DFT results

* bare Ru(0001), O atom (bonded to C and Si, and to Ru of the surface; one of 3 alike) of intact adsorbed Si(OEt)4, coverage 0.99 per nm²: r2SCAN+rVV10 d_O-C 1.46 angstrom, d_O-Si 1.64 angstrom, distance from adsorbate O to the bonded surface Ru atom 2.32 angstrom, height above the topmost non-hydrogen atom of the adsorbate-free surface 2.3 angstrom
* α-cristobalite SiO2(101) with 4.9 single silanols per nm², O atom (bonded to C and Sn; accepting an H bond from O; one of 4 alike) of intact adsorbed Sn(OMe)4, coverage 0.61 per nm²: r2SCAN+rVV10 d_O-C 1.42 angstrom, d_O-Sn 2.00 angstrom, hydrogen-bond distance to the H of the donor O–H group 1.89 angstrom, height above the topmost non-hydrogen atom of the adsorbate-free surface 2.2 angstrom
* 4H-SiC [P63mc], Mg on Si's site next to interstitial O, 4H polytype, charge -2, C1 symmetry: RPBE at r2SCAN's lattice O–C bond length at the defect 1.417 angstrom
* amorphous HfO2 surface at a coverage of 6.7 OH per nm², O atom (bonded to C and Si, and to Hf of the surface) of intact adsorbed SiMe3(OMe), surface coverage 0.84 nm⁻²: r2SCAN+rVV10 (remark: one small patch, and a learned potential made the glass) d_O-C 1.44 angstrom, d_O-Si 1.70 angstrom, distance from adsorbate O to the bonded surface Hf atom 2.39 angstrom, height above the topmost non-hydrogen atom of the adsorbate-free surface -1.2 angstrom
* Ir(111) with one fcc-bound O atom per four top-layer Ir atoms (2×2 periodicity), O atom (bonded to C) of intact adsorbed CO, surface coverage 0.98 nm⁻²: r2SCAN+rVV10 d_O-C 1.14 angstrom, height above the topmost non-hydrogen atom of the adsorbate-free surface 1.9 angstrom
* surface-hydroxylated (0001) α-Al2O3 (areal density of bridging OH = 15.3 nm⁻²), O atom (in a molecule with no bond to the surface; bonded to C; accepting 2 H bonds from O) of intact adsorbed acetylacetone (enol), surface coverage 0.73 nm⁻²: r2SCAN+rVV10 d_O-C 1.26 angstrom, shortest d(H···A) of the accepted O–H···A hydrogen bonds 1.50 angstrom, height above the topmost non-hydrogen atom of the adsorbate-free surface 2.7 angstrom
* amorphous Si3N4 with 4.3 NH2 and 4.3 NH per nm², O atom (in CO; bonded to C) of reacted CO (inserted into a surface Si-N bond), coverage 0.86 per nm²: r2SCAN+rVV10 (remark: one small patch, and a learned potential made the glass; the surface is metastable, as it has a lower form; other products may be lower) d_O-C 1.23 angstrom, height above the topmost non-hydrogen atom of the adsorbate-free surface 0.4 angstrom
* bare Mo(110) slab, O atom (in CH3O; bonded to C, and to 3 Mo of the surface) of reacted Si(nPr)(OMe)3 (split into C5H13O2Si (on Mo) and CH3O (on Mo)), surface coverage 0.65 nm⁻²: r2SCAN+rVV10 (remark: other products may be lower) d_O-C 1.44 angstrom, shortest adsorbate–surface O–Mo distance 2.08 angstrom, maximum O–Mo bond distance to the substrate 2.26 angstrom, height above the topmost non-hydrogen atom of the adsorbate-free surface 1.5 angstrom
* clean (110)-oriented RuAl surface, O atom (in C5CrO5; bonded to C and Cr) of reacted Cr(CO)6 (split into C5CrO5 (on Al and Ru) and CO (on Al and Ru)), surface coverage 1.00 nm⁻²: r2SCAN+rVV10 (remark: other products may be lower) d_O-C 1.22 angstrom, d_O-Cr 2.21 angstrom, height above the topmost non-hydrogen atom of the adsorbate-free surface 2.7 angstrom
* Si(100)-(2×1) with two H atoms per dimer, one at each end, O atom (in C2H4O2; bonded to C, and to Si of the surface) of reacted acetic acid (inserted into a surface Si-Si bond), surface coverage 0.85 nm⁻²: r2SCAN+rVV10 (remark: other products may be lower) d_O-C 1.41 angstrom, distance from adsorbate O to the bonded surface Si atom 1.66 angstrom, height above the topmost non-hydrogen atom of the adsorbate-free surface 1.2 angstrom
* bare W(110) slab, O atom (in C6H15O3Si; bonded to C and Si, and to W of the surface; one of 2 alike) of reacted Si(OEt)4 (split into C6H15O3Si (on W) and C2H5O (on W)), surface coverage 0.88 nm⁻²: r2SCAN+rVV10 (remark: other products may be lower) d_O-C 1.44 angstrom, d_O-Si 1.74 angstrom, distance from adsorbate O to the bonded surface W atom 2.22 angstrom, height above the topmost non-hydrogen atom of the adsorbate-free surface 2.3 angstrom
* Si-terminated bare CoSi2(111) surface (outermost trilayer Si-Co-Si), O atom (in CO; bonded to C) of reacted Co(CO)3(NO) (split into C2CoNO3 (on Co and Si) and CO (on Co)), surface coverage 0.91 nm⁻²: r2SCAN+rVV10 (remark: other products may be lower) d_O-C 1.15 angstrom, height above the topmost non-hydrogen atom of the adsorbate-free surface 2.6 angstrom